Simulation summary

Mn-In compound Mn5In (Cmmm), -1% uniaxial strain along [010] / MACE-MPA-0 (machine-learned potential) / mean atomic volume 13.1 Å³/atom
In2 S1 Se2 (I4_1md), at 2 GPa / DFT-HSE06 / mean atomic volume 31.3 Å³/atom
RbMgP (P4/nmm) / DFT-r2SCAN / mean atomic volume 26.7 Å³/atom
Ga-Sn-Bi compound GaSnBi2 (Fm-3m) / rMS-RPBEl / mean atomic volume 26.8 Å³/atom